Task: estimate the DFT-PBEsol result for AlBNP in R3m.
Answer: formation energy from the elements -0.82 eV/atom

Task: estimate the DFT (LDA) result for ordered Zr$_{0.5}$Hf$_{0.5}$N in P$\bar{6}$m2.
Answer: formation energy from the elements -2.20 eV/atom